| crystal | symmetry | theory | remark | top optical phonon [cm⁻¹] |
|---|---|---|---|---|
| InNiCo$_{2}$ | No. 123 | MACE-MPA-0 (machine-learned potential) | doubtful: it relaxed to a cell whose proportions differ from the given one's by over 8%; without LO-TO splitting | 231 |